{"formula": "α-Ga2O3 (R-3c) doped with Ti on 1.56% of the Ga sites (6.5×10²⁰ cm⁻³)", "case": "q = 0 dopants in a periodic supercell, undoped-host r2SCAN lattice parameters, 1 site symmetry, scalar-relativistic", "xc": "r2SCAN", "remark": "not checked against measurements; another form is close in energy, and other methods may prefer it; dopant states pin the Fermi level, so the carrier count is an estimate", "doped-to-undoped conduction band velocity ratio at the filling level for one electron per dopant, corrected for supercell band folding": 0.98, "unfolded conduction-band spectral weight at the Fermi level expected for one electron per dopant [%]": 97, "Ti contribution to the conduction band at the energy reached by filling it with one electron per dopant [%]": 0.9, "CB weight on replaced host atom (undoped, at EF for n = N_dopant) [%]": 0.8}
{"formula": "3C-SiC", "case": "Pt-on-Si substitution (PtSi), spin-polarized, total moment 0 μB at charge state +2 and 1 μB at charge state +1", "xc": "HISS", "remark": "the same atoms are lower as another defect", "generalised configuration coordinate offset ΔQ between the +2 and +1 charge states [amu^½ Å]": 0.87, "peak atomic displacement for the +2/+1 charge-state pair [Å]": 0.08}
{"formula": "a-InGaZnO (In:Ga:Zn = 1:3:6)", "case": "O atom (bonded to 4 Zn at 1.95 to 2.06 Å), quenched structure 6, no defects", "xc": "r2SCAN", "remark": "such values missed their lab check; a learned potential made the glass", "NQCC C_Q for ¹⁷O [MHz]": 2.56, "EFG asymmetry parameter η": 0.73}
{"formula": "monoclinic Ga2O3", "case": "vacancy on the Ga sublattice neighboring a F-on-O substitution (VGa–FO), charge 0, spin 1, on the Ga site with 4 O at a mean 1.84 Å and the O site with 3 Ga at a mean 1.91 Å, about C1 symmetry, nucleus: F with 2 Ga at 1.95 to 1.97 Å, part of the defect, 7.39 Å from the atom with the most spin", "xc": "HSE06", "remark": "in a test radical the isotropic part was over 25% off the all-electron value", "principal fluorine-19 hyperfine coupling closest to zero [MHz]": -1.06, "¹⁹F hyperfine A-tensor eigenvalue with the second-largest absolute value [MHz]": -1.56, "principal fluorine-19 hyperfine coupling of greatest magnitude [MHz]": 2.36, "core contribution to the ¹⁹F Fermi-contact hyperfine coupling [MHz]": -0.39}
{"formula": "second transition state in the aqueous oxidation of the Si-H bond of Si(OH)3-H by H2O2 with HF", "case": "3 further explicit waters, etchant at 1 mol/L, its parts already together, multistep oxidation; at this point: H-O forms, Si-H breaks, O-O breaks and H transfer", "xc": "B3LYP-D4/C-PCM", "distance between the central Si and the leaving H [Å]": 1.585, "absolute value of the imaginary frequency [cm⁻¹]": 641}
{"formula": "AlN", "case": "S-on-N substitution neighboring a Li-on-Al substitution (SN–LiAl), charge +1, spin 1, about Cs symmetry, nucleus: N with 4 Al at 1.87 to 1.90 Å, 2.91 Å from the atom with the most spin, mean of 2 alike", "xc": "r²SCAN on HSE06 geometries", "¹⁴N quadrupole coupling constant e²qQ/h [MHz]": 0.07, "spin-up minus spin-down electron count in the atom's Voronoi cell [electrons]": 0.036}
{"formula": "otherwise H-covered Si(110)", "case": "band of the rock of GeH3 bonded to Si (mixed with the motion of the slab's own bonds; 2 modes per cell) at the reacting site after the step Ge2H6(g) → GeH3* + GeH3* (at two bonded surface atoms (bare Si and bare Ge)), 1.3 nm² cell", "xc": "PBEsol", "remark": "the product may have lower forms", "intensity-weighted mean harmonic frequency [cm⁻¹]": 459}
{"formula": "surface Ni(CO)4 splitting into Ni(CO)3 and CO, all adsorbed, on Ni/Si-terminated NiSi(111) precovered with 2.6 N(CH3)2 per nm²", "case": "lateral cell area: 1.16 nm²", "xc": "RPBE//rev-vdW-DF2", "remark": "the layer rearranges into a higher form than its reference, and a lower one may exist; any barrier to entering the layer is left out", "transition-state energy referenced to the vapor-phase reactant [eV]": 2.10}
{"formula": "WSi2", "sg": "I4/mmm", "case": "Nb migration by the interstitial mechanism", "xc": "r2SCAN", "magnetic moment of Nb in the lowest-energy state [Bohr magnetons]": 0, "relaxation volume Ω_rel of the lowest-energy state [Å3]": 31.2, "shortest Nb–Si interatomic distance in the most stable configuration [Å]": 2.49, "shortest Nb–W interatomic distance in the most stable configuration [Å]": 3.22}
{"formula": "Ga atom inserted into amorphous TaC", "case": "relaxation started from the biggest holes in the network, averaged over sites", "xc": "PBEsol on r²SCAN geometries", "remark": "not checked against measurements; a learned potential made the glass; the glass settled further at some sites; an estimate, as the glass settled further at some sites", "formation energy in the Ga-rich limit (bulk Ga reference) [eV]": 0.00}
{"formula": "a-InGaZnO (In:Ga:Zn = 2:1:3)", "case": "Zn atom (bonded to 4 O; to 5 O without the defect; 2.00 Å from the defect) at an O vacancy holding one H (charge -1; as H on metal; the missing O was bonded to 1 In and 3 Zn; nearest metals In at 1.6 Å, Zn at 2.0 Å, Zn at 2.0 Å, Zn at 2.2 Å and Zn at 3.1 Å)", "xc": "HSE06 on r²SCAN geometries", "remark": "such values missed their lab check; a learned potential made the glass; it may ionize in a larger cell; metals trap two of the electrons, and in HSE06 such forms are almost never as stable as charge +1", "C_Q(⁶⁷Zn) [MHz]": -21.6}
{"formula": "hydroxylated (-111) face of monoclinic-phase ZrO2 bearing 4.5 bridging OH groups per square nanometer", "case": "intact adsorbed MgCp2, at a coverage of 0.75/nm²", "xc": "r²SCAN on r²SCAN+rVV10 geometries", "remark": "partly dissociated, with a bond stretched by over 18%; a bond of the surface opens", "vacuum level (VL) shift due to the adsorbate, referenced to the adsorbate-free surface [eV]": 0.56}